Y2CoRhZn (Imm2, no. 44); r²SCAN; EFG Vzz (Y): -5.58 ×10²¹ V/m²; electric field gradient asymmetry η at the yttrium nucleus: 0.77; EFG Vzz (Co): 3.26 ×10²¹ V/m²; electric field gradient asymmetry η at the cobalt nucleus: 0.20; Co quadrupolar coupling constant CQ (absolute value): 33.1 MHz; frequency of the uppermost Co NQR line: 7.06 MHz
KLiSeCl6 (P312, no. 149); r2SCAN+SOC; spin splitting of the valence band: 25 meV; spin-orbit-induced spin splitting in the conduction band: 210 meV
Ba3Si2B6O16 (P-1, no. 2); r²SCAN; calculated bandgap energy: 6.25 eV
Yb3SiO (Pnma, no. 62); r²SCAN; plasma energy: 0.91 eV; RMS Fermi velocity: 1.65 ×10⁵ m/s; ρλ: 122 ×10⁻¹⁶ Ω m²; minimum unscreened plasma frequency: 0.90 eV; maximum Drude plasma frequency: 0.92 eV; ρλ along the most favorable axis: 119 ×10⁻¹⁶ Ω m²
Pd3Zn3Si (R-3m, no. 166); r²SCAN; plasma energy: 5.74 eV; RMS Fermi velocity: 7.43 ×10⁵ m/s; ρλ: 11.9 ×10⁻¹⁶ Ω m²; minimum unscreened plasma frequency: 5.63 eV; maximum Drude plasma frequency: 5.96 eV; ρλ along the most favorable axis: 11.1 ×10⁻¹⁶ Ω m²
Sc8As3P3S (R-3m, no. 166); r²SCAN; N(EF): 0.34 per eV per atom
RbNaTl2Cl4 (P2/m, no. 10); r2SCAN+rVV10; average Bader volume of Rb: 26.2 Å^3; average Bader volume of Na: 10.4 Å^3; average Bader volume of Tl: 32.5 Å^3; average Bader volume of Cl: 35.4 Å^3
WMoCo (Fddd, no. 70); r²SCAN; absorptive part of the interband relative permittivity at 3 eV: 25; absorptive part of the interband relative permittivity at 5 eV: 14
Ta2Pd9Te (P4/mmm); r²SCAN; volume-normalized absorption cross section of a small nanosphere in water (400–700 nm): 9.6 μm²/μm³; volume-normalized absorption cross section of a small nanosphere in water (700–1350 nm): 2.7 μm²/μm³
La2AlSn (P21/m, no. 11), 119Sn Mössbauer spectrum; r²SCAN; isomeric shift of Sn referred to CaSnO3 or SnO2: 1.83 mm/s; Mössbauer quadrupole splitting of tin: 0.60 mm/s; EFG Vzz (Sn): -6.38 ×10²¹ V/m²; electric field gradient asymmetry η at the tin nucleus: 0.96
LiCuHfSe3 (P21/m, no. 11); HSE06; calculated bandgap energy: 1.01 eV
YMg3Pd (P21/m, no. 11); r²SCAN; N(EF): 0.46 per eV per atom
CdBiSb (P1, no. 1); r2SCAN+rVV10; ΔEf: 0.06 eV per atom
Mg8Pt4B (Fd-3m); r²SCAN; DOS(EF) (with SOC): 0.22 per eV per atom; cohesive energy with SOC: 3.79 eV per atom
K2ScF5 (C2/m); r2SCAN shifted to the HSE06 gap; energy at which direct absorption first reaches 1 per micrometre: 9.30 eV; calculated excess of the optical onset over the energy gap: 0.05 eV; energy at which direct absorption first reaches 10 per micrometre: 9.69 eV; direct-transition absorption coefficient α(589 nm): 0.00 per μm; ideal solar cell efficiency for a 0.5 μm thick absorber with direct absorption only: 0.0 %
LaCo2B2 (I4/mmm, no. 139); r²SCAN; plasma energy: 3.78 eV; RMS Fermi velocity: 4.26 ×10⁵ m/s; ρλ: 15.0 ×10⁻¹⁶ Ω m²; minimum unscreened plasma frequency: 3.60 eV; maximum Drude plasma frequency: 4.11 eV; ρλ along the most favorable axis: 12.7 ×10⁻¹⁶ Ω m²